Computed values

[r2SCAN] monoclinic HfO₂ (P2₁/c), Irᵢ center, overall spin moment 1 μB when the defect charge is 0, 0 μB when it is -1, metastable arrangement when it is 0 (remark: one charge is never the lowest (negative U); such values missed their lab check): energy released on relaxing charge state 0 from the equilibrium geometry of charge state -1 to its own = 0.99 eV, mean number of phonons emitted (Huang–Rhys factor) on relaxing in charge state 0 from the charge -1 geometry = 28, 1D effective phonon energy ħΩ, charge 0, 0/-1 CCD = 29 meV, energy released on relaxing charge state -1 from the equilibrium geometry of charge state 0 to its own = 1.05 eV, mean number of phonons emitted (Huang–Rhys factor) on relaxing in charge state -1 from the charge 0 geometry = 29, 1D effective phonon energy ħΩ, charge -1, 0/-1 CCD = 30 meV
[r2SCAN+rVV10] a-Si₃N₄ with an areal density of 4.3 per nm² for NH₂ and 4.3 per nm² for NH, reaction N-H* + Hf(MeCp)2Me2 → N-Hf(MeCp)2Me* + CH4 (Hf(MeCp)2Me2 = dimethylbis(methylcyclopentadienyl)hafnium) at a full inhibitor layer of acetylacetone (enol) (bound by Hacac + NH2* → C5H7O2* + NH3; 3.4 per nm²), less one molecule per cell,, cell footprint 1.16 nm² (remark: one patch of a glass that a learned potential made; the slab has a lower form): Bader net atomic charge of the reacting N at the saddle point = -1.71 e, Bader net atomic charge of the reacting H at the saddle point = 0.34 e, Bader net atomic charge of the reacting Hf at the saddle point = 2.17 e, Bader net atomic charge of the reacting C at the saddle point = -0.43 e
[optB88-vdW//rev-vdW-DF2] AlI adsorbed on IrAl(110) exposing both Al and Ir atoms (remark: the same calculation in rev-vdW-DF2 missed its lab check on binding energies): harmonic Gibbs free energy of adsorption at 10 Pa and 200 °C = -2.07 eV, harmonic Gibbs free energy of adsorption at 10 Pa and 300 °C = -1.82 eV, harmonic Gibbs free energy of adsorption at 10 Pa and 400 °C = -1.57 eV
[DD-PBE0] hydrogen interstitial (H_i) in a-In-Ga-Zn-O with In:Ga:Zn = 5:1:3, averaged across sites, E_F at the CBM, relative to half the H₂ energy (remark: a learned potential made the glass; not checked against measurements; some of its traps are shallow in r2SCAN, and may ionise in a larger cell): defect formation energy E^f[X^q] for q = -1 = 0.56 eV
[ωB97X-D3(BJ)] gaseous Cr(CO)3⁻, sextet, anion of: tricarbonylchromium (remark: a ground state's spin is unsure): net atomic charge of chromium in the Hirshfeld scheme = 0.02 e, lowest carbonyl ligand Hirshfeld charge q(CO) = -0.35 e, most positive carbonyl ligand charge (Hirshfeld) = -0.33 e, unpaired spin population on chromium from Hirshfeld analysis = 3.70, min. Hirshfeld spin pop., single carbonyl ligand = 0.17, maximum Hirshfeld spin population on a single CO ligand = 0.56
[a collision-limit estimate on CCSD(T)//PBE0-D3(BJ)] gas-phase reaction GaCl(OiPr)2 → GaCl(OiPr) + OiPr (remark: not checked against measurements): log10(k∞,max/s⁻¹) at 200 °C = -22.6, log10(k∞,max/s⁻¹) at 300 °C = -15.2, log10(k∞,max/s⁻¹) at 400 °C = -9.9
[PW6B95-D3(BJ)//ωB97X-D3(BJ)] the reactant complex of the gas-phase reaction HCl + Si(NH2)4 → NH3 + SiCl(NH2)3, singlet; second reactant: a molecular model of an amino group; surface modeled: silicon nitride (remark: not checked against measurements): enthalpy relative to the separated reactants at 298 K = -36.0 kJ/mol
[r2SCAN-D4//ωB97X-D3(BJ)] gas-phase reaction e + SnCl₄(PH₃) → PH₃⁺ + SnCl₄ + 2e (remark: not checked against measurements): reaction threshold energy from thermochemistry at 0 K = 9.81 eV
[r2SCAN+rVV10] a proton bound to O at the 180° domain wall on (100) in tetragonal BaTiO3, with a and b clamped to SrTiO3, charge +1, defect at (0.5, 0, 0.5) of the non-polar parent's cell, one defect per 65 Å² of wall, wall moving held flat (remark: not checked against measurements; the path didn't fully converge; uncorrected for its images' field, which can attract the wall): activation energy of the single wall step that crosses the defect, taken in the easier direction = 0.397 eV, domain-wall step barrier through the defect, harder direction = 0.397 eV, overall barrier to wall passage through the defect, lower-barrier direction = 0.397 eV, ΔE_barrier for the DW to pass the defect, overall, harder direction = 0.397 eV
[r2SCAN+rVV10] interstitial N at the coincidence interface of Si-terminated CoSi2(111) with two sheets of graphene, most stable interstitial site, one solute atom per 1.10 nm², matched at 3:7 surface cells, rotated by 10.9°, graphene strained by 0.1% and 0.1% (remark: not checked against measurements; an idealized interface, with no sites tried inside the graphene): E_seg relative to a bulk CoSi₂ interstitial site (negative = bound) = -1.18 eV
[RPA+rSE@PBEsol//r2SCAN+rVV10] H₂O at the OH-terminated Si(111) surface, one OH per topmost Si, non-dissociative adsorption, θ = 0.87 nm⁻² (remark: not checked against measurements; an idealized termination): adsorption energy E_ads (negative = exothermic) = -0.81 eV
[r2SCAN] a-In–Ga–Zn–O with cation ratio In:Ga:Zn = 3:1:2, O atom (bonded to 2 In and 1 Ga; 2.95 Å from the defect) at an O vacancy (charge +2; the missing O was bonded to 4 In; nearest metals In at 2.0 Å, In at 2.3 Å, In at 2.4 Å, In at 2.4 Å and Ga at 3.3 Å) (remark: such values missed their lab check; a learned potential made the glass; includes a lasting rearrangement of the glass): ¹⁷O quadrupole coupling C_Q (eQV_zz/h) = 6.20 MHz, quadrupolar asymmetry parameter η_Q = 0.17
[HSE06 at r2SCAN's lattice] 4H-SiC (P63mc), Al on C's site, 4H polytype, charge +4, Cs symmetry: minimum Al-C bond distance at the defect in the 96-site cell with one k-point = 1.990 Å
[harmonic transition-state theory on optB88-vdW//rev-vdW-DF2] the reaction BHF2* → BHF* + F* on Mo(111) (remark: the same calculation in rev-vdW-DF2 missed its lab check on barriers): log₁₀ of the forward rate constant k_f (s⁻¹) at 200 °C = 9.1, log₁₀ of the forward rate constant k_f (s⁻¹) at 300 °C = 9.8, log₁₀ of the forward rate constant k_f (s⁻¹) at 400 °C = 10.2, log10 of the reverse rate constant in s⁻¹ at 300 °C, per site at unit coverages = 6.8, log10 of the reactive sticking coefficient at 300 °C = 0.0
[LAK on r2SCAN geometries] F-43m GaAs containing 6.9×10²⁰ cm⁻³ of Be_Ga defects (3.12% of Ga sites), without spin-orbit coupling, periodic arrangement of neutral dopant atoms, undoped bulk r2SCAN cell dimensions (remark: not checked against measurements): valence band maximum relative to the Fermi level in the undoped crystal with the same hole density and a uniform neutralising background = 0.221 eV
[PBEsol] interstitial B at the (211) twin boundary in C11b WSi₂, 1 solute atom per 0.85 nm² (remark: not checked against measurements): solute-induced change in the work of separation per solute atom in the Rice-Wang model, lowest-energy site on either fracture surface (negative = embrittling) = -1.08 eV
[r2SCAN+rVV10 with HSE06 band edges + a polaron self-interaction correction] ordered In₀.₇₅Al₀.₂₅As (P-43m), Na_In center, ordered alloy (remark: spin-orbit coupling matters here, and is left out; may be too deep; a charge may not be stable): (-1/-2) charge transition level above the VBM = 0.57 eV, (-1/-2) charge transition level below the CBM = 0.46 eV
[r2SCAN-D4//ωB97X-D3(BJ)] gas-phase dissociation BCl2(NHMe) → BCl(NHMe) + Cl (remark: not checked against measurements): BDE at 0 K = 5.04 eV
[r2SCAN+rVV10] HfCl₄/r-TiO₂(110) (clean), non-dissociative adsorption, θ = 0.87 nm⁻² (remark: at best metastable, as a reacted form is lower in r2SCAN+rVV10): d_min(Cl_ads-Ti_surf) = 2.42 Å, d_min(Hf_ads-O_surf) = 2.07 Å, largest Hf-Cl bond length change upon adsorption = 0.362 Å
[ωB97M-V//PBE0-D3(BJ)] gas-phase reaction Si2H6 + HF → SiH2(SiH3)F + H2 (remark: not checked against measurements; the barrier from the reactants' complex may be much higher): enthalpy of activation at 298 K (one step, relative to separated reactants) = 128.2 kJ/mol, one-step Gibbs activation energy at 298 K and 1 bar with respect to the free reactants = 163 kJ/mol, one-step Gibbs activation energy at 500 K and 1 bar with respect to the free reactants = 188 kJ/mol, one-step Gibbs activation energy at 700 K and 1 bar with respect to the free reactants = 213 kJ/mol
[r2SCAN-D4//ωB97X-D3(BJ)] gas-phase dissociative ionization e⁻ + nPr → CH3CH2CH + H⁺ + 2 e⁻, parent molecule: propyl radical (remark: not checked against measurements; a ground state's spin is unsure): reaction threshold energy from thermochemistry at 0 K = 18.08 eV
[optB88-vdW//rev-vdW-DF2] Pt-Al compound Pt₃Al (P4/mbm): enthalpy of formation at 298 K (harmonic approximation) = -0.702 eV/atom
[optB88-vdW//r2SCAN+rVV10] clean W(110), reaction AlMe3 → AlMe2* + Me* (AlMe3 = trimethylaluminium) at a full inhibitor layer of bis(dimethylamino)dimethylsilane (bound by SiMe2(NMe2)2 → SiC4H12N* + C2H6N*; 1.3 per nm²), less one molecule per cell,, cell footprint 1.48 nm² (remark: not checked against measurements): reaction energy from the separated reactants to the adsorbed products = -1.94 eV
[LDA] polar orthorhombic (Pca21) ZrO2 with Si on 6.25% of the cation sites, (001) film at -3% biaxial strain, one quasi-random Zr30Si2O64 cell, uniform polarization reversal with oxygen crossing the cation planes, through Pbcm (remark: the same calculation in r2SCAN+rVV10 missed its lab check; real films switch at far lower fields): intrinsic coercive field from the maximum slope of the switching path, forward = 23.3 MV/cm, intrinsic E_c from the steepest slope of the path (backward) = 21.7 MV/cm